First-principles data

Formula  Space group  Theory  Remark  Bulk modulus [GPa]
ordered Cd0.6Hg0.4Se0.4Te0.6  Cm  GGA-PBEsol  -  45
W3V2Ti2  R-3m  GGA-PBEsol  -  220
Ni3CoFe  Cmcm  MEAM (force field)  -  192
Ag5Se4  I4/m  GGA-PBEsol  -  51
ordered Mn2Ga0.5Al0.5  Cmmm  SevenNet-l3i5 (machine-learned potential)  doubtful: it relaxed to a cell whose proportions differ from the given one's by over 8%  120
ZrTa5Ru8Ga2  P2/m  PET-MAD-S 1.6 (machine-learned potential)  -  183
ZrV2Mn  Immm  GGA-PBEsol  -  175
Ga3RhY2  P63/mmc  PET-OMAD-S (machine-learned potential)  -  94
Ti2HgBr4  C2/m  r²SCAN  -  14
ordered BeSn0.5Ge0.5P2  I-4  GGA-PBEsol  -  84
SnPd2Se3  P-3m1  GGA-PBEsol  -  67
RuSn4P4  P1  PET-OMat-S (machine-learned potential)  -  78
HgAsP  R3m  GGA-PBEsol  -  25
InRhHf4  P4/mmm  PET-OMat-S (machine-learned potential)  -  114
FeCo5Pt6  P4/mmm  GGA-PBEsol  -  250
NiAl8MoTiTa  P3m1  PET-OMat-S (machine-learned potential)  -  128
ordered Sn0.25Ge0.5Si0.25Se0.25S1.75  P1  PET-OMat-S (machine-learned potential)  -  16
HfTa3Pt4Si4  Pm  PET-OMAD-S (machine-learned potential)  -  210
Ti2PtAl3  P63/mmc  MACE-MPA-0 (machine-learned potential)  -  123
AuZr2C  Cmcm  PET-OMat-S (machine-learned potential)  -  146
ordered Rb0.5K0.5GeH3  Pm  GGA-PBEsol  -  13
Zn3AuMg2  R-3m  GGA-PBEsol  -  89
FeCo3Pt2Ni6  Immm  EAM (force field)  -  190
AlSiS3  P-31m  Hartree-Fock  -  83
MgAs4  P21/c  GGA-PBEsol  -  49
GaIrRuV  F-43m  GGA-PBEsol  -  263
Ag3Rb2CsAs2  R-3m  r²SCAN  -  24
PtFeHf2Sb2  I-42d  HSE  -  158
Al6AgCu2Co6  Fmmm  MACE-MPA-0 (machine-learned potential)  doubtful: it relaxed to a cell whose proportions differ from the given one's by over 8%  151
In5N2AsSb2  Cm  PET-MAD-S 1.6 (machine-learned potential)  -  67
Hg3STe2  I-4m2  Stillinger-Weber (force field)  -  49
Rh6Zn5B  Immm  GGA-PBEsol  -  211